Calculated properties

DFT (PBEsol) predicts that a (100)-oriented Co<sub>3</sub>Pd surface (space group Imm2) (7.7 Å film) has a specific surface energy of 2.47 J m⁻². MACE-MPA-0 (machine-learned potential) predicts that Cu<sub>3</sub>Ni (space group Pm-3m) has an enthalpy of formation of 0.01 eV per atom. DFT (PBEsol) gives a sheet of ordered Sn<sub>0.75</sub>Ge<sub>0.25</sub>C a calculated bandgap energy of 1.36 eV. r2SCAN meta-GGA predicts that a (100)-oriented BiCuSeO surface (space group P4/nmm) (7.9 Å film) has an E<sub>vac</sub> − E<sub>VBM</sub> of 4.40 eV. DFT (PBE) gives a (100)-oriented ordered W<sub>0.5</sub>Mo<sub>0.5</sub>Si<sub>2</sub> surface (space group C2/m) (7.8 Å film) a N(E) within ~0.2 eV of E<sub>F</sub> of 0.518 states/eV per atom. DFT-LDA predicts that NiS (nickel(II) sulfide) (space group P4<sub>2</sub>/mmc) (remark: doubtful: it includes the strain energy of another functional's geometry) has an enthalpy of formation of -0.45 eV per atom. Measurements on NiS (α) find a formation enthalpy of -82 kJ/mol. r2SCAN meta-GGA predicts that a (11-20)-oriented CuPt-ordered InAs<sub>0.5</sub>Sb<sub>0.5</sub> surface (4.5 Å film) has an E<sub>vac</sub> − E<sub>VBM</sub> of 5.14 eV. PBE+D4 predicts that the (11-20) surface of GaAlNP (space group P3m1) (5.3 Å film) has a CBM depth below vacuum of 4.40 eV. r2SCAN meta-GGA gives Zr<sub>6</sub>CN<sub>5</sub> (space group Cmmm) a N(E) within ~0.4 eV of E<sub>F</sub> of 0.284 states/eV per atom. SevenNet-0 (machine-learned potential) predicts that Ta<sub>6</sub>NbC<sub>7</sub> (space group R-3m) has an enthalpy of formation of -0.62 eV per atom. DFT (PBEsol) predicts that MgCeLuGe2 (space group Cmmm) has an enthalpy of formation of -0.69 eV per atom. PBE+D3(BJ) predicts that a sheet of BiVP<sub>2</sub>Br<sub>2</sub> (space group Pm) (2 layers) (remark: doubtful) has an electron work function of 5.43 eV.